Simulation summary

formula & symmetry & system & method & remark & γ_surf [J/m²] \\
\hline
MgHgTe₂ (110) & I-42d & film 11.4 angstroms in thickness & PET-OMAD-S (machine-learned potential) & - & 0.24 \\
Au3Cu & R-3m & (11-20) surface, 8.5 Å film & vdW-DF3-opt2 & doubtful: it includes the strain energy of another functional's geometry & 1.36 \\